Compound	Space group	Theory	Remark	Photon energy at which the absorption coefficient reaches 1 μm⁻¹ [eV]
InSnBr$_3$	#63	r2SCAN+rVV10 with independent particles and HSE06's gap, where absorption reaches 1 per μm	by direct transitions alone, 0.29 eV above the indirect gap	2.53